gaseous Mo(PhEt)2, name: bis(ethylbenzene)molybdenum by binary-encounter-Bethe (BEB) theory on G0W0 levels//ωB97X-D3(BJ) (remark: not checked against measurements) -> σ_max (total electron-impact ionization) 51.7 Å², peak position of the electron-impact ionization cross section 67 eV
gaseous IrO3, name: iridium trioxide by binary-encounter-Bethe (BEB) theory on G0W0 levels//ωB97X-D3(BJ) (remark: not checked against measurements) -> σ_max (total electron-impact ionization) 9.24 Å², peak position of the electron-impact ionization cross section 94 eV
gaseous TiMeCl2, name: dichloro(methyl)titanium by binary-encounter-Bethe (BEB) theory on G0W0 levels//ωB97X-D3(BJ) (remark: not checked against measurements) -> σ_max (total electron-impact ionization) 13.8 Å², peak position of the electron-impact ionization cross section 70 eV
gaseous AlHI, name: hydridoiodoaluminium by binary-encounter-Bethe (BEB) theory on G0W0 levels//ωB97X-D3(BJ) (remark: this method missed its lab check) -> σ_max (total electron-impact ionization) 9.89 Å²
gaseous FeCl(CO)3, name: tricarbonylchloroiron by binary-encounter-Bethe (BEB) theory on G0W0 levels//ωB97X-D3(BJ) (remark: not checked against measurements; a ground state's spin is unsure) -> σ_max (total electron-impact ionization) 16.1 Å², peak position of the electron-impact ionization cross section 93 eV
gaseous SiFBr2I, name: dibromofluoroiodosilane by binary-encounter-Bethe (BEB) theory on Hartree-Fock orbitals with an ωB97M-V threshold (remark: this method missed its lab check) -> σ_max (total electron-impact ionization) 15.3 Å²
gaseous Hf(MeCp), name: (methylcyclopentadienyl)hafnium by binary-encounter-Bethe (BEB) theory on G0W0 levels//ωB97X-D3(BJ) (remark: not checked against measurements) -> σ_max (total electron-impact ionization) 22.0 Å², peak position of the electron-impact ionization cross section 62 eV
gaseous SnEt3Cl, name: chlorotriethyltin by binary-encounter-Bethe (BEB) theory on G0W0 levels//ωB97X-D3(BJ) (remark: this method missed its lab check) -> σ_max (total electron-impact ionization) 26.2 Å²
gaseous Se(SH)2, name: bis(sulfanyl)selenium by binary-encounter-Bethe (BEB) theory on Hartree-Fock orbitals with an ωB97M-V threshold (remark: this method missed its lab check) -> σ_max (total electron-impact ionization) 12.1 Å²
gaseous TiCl4(SMe2), name: tetrachloro(dimethyl sulfide)titanium by binary-encounter-Bethe (BEB) theory on G0W0 levels//ωB97X-D3(BJ) (remark: not checked against measurements) -> σ_max (total electron-impact ionization) 27.5 Å², peak position of the electron-impact ionization cross section 69 eV
gaseous CHClI, name: chloroiodomethyl radical by binary-encounter-Bethe (BEB) theory on Hartree-Fock orbitals with an ωB97M-V threshold (remark: this method missed its lab check) -> σ_max (total electron-impact ionization) 10.4 Å²
gaseous Cu(OH)(dmap), name: (1-dimethylamino-2-propoxo)(hydroxo)copper by binary-encounter-Bethe (BEB) theory on G0W0 levels//ωB97X-D3(BJ) (remark: not checked against measurements) -> σ_max (total electron-impact ionization) 22.5 Å², peak position of the electron-impact ionization cross section 92 eV
gaseous IrCp(C4H6), name: (butadiene)(cyclopentadienyl)iridium by binary-encounter-Bethe (BEB) theory on G0W0 levels//ωB97X-D3(BJ) (remark: not checked against measurements) -> σ_max (total electron-impact ionization) 31.3 Å², peak position of the electron-impact ionization cross section 69 eV
gaseous Te(tBu), name: (tert-butyl)tellurium by binary-encounter-Bethe (BEB) theory on G0W0 levels//ωB97X-D3(BJ) (remark: this method missed its lab check) -> σ_max (total electron-impact ionization) 17.7 Å²
gaseous LuBr2, name: lutetium dibromide by binary-encounter-Bethe (BEB) theory on G0W0 levels//ωB97X-D3(BJ) (remark: not checked against measurements) -> σ_max (total electron-impact ionization) 13.4 Å², peak position of the electron-impact ionization cross section 62 eV
gaseous TiCpBr2, name: dibromo(cyclopentadienyl)titanium by binary-encounter-Bethe (BEB) theory on G0W0 levels//ωB97X-D3(BJ) (remark: not checked against measurements) -> σ_max (total electron-impact ionization) 23.9 Å², peak position of the electron-impact ionization cross section 68 eV